Simulation summary

Formula  Symmetry  System  Functional  Density of states within about 0.2 eV of the Fermi level [states/eV per atom]  Energy relative to the unstrained cell [meV/atom]  Mean in-plane stress, positive in tension [GPa]
CaGe2  P63mc  +3% biaxial strain in the (0001) plane, other dimensions held  DFT-PBEsol  0.138  16.84  3.759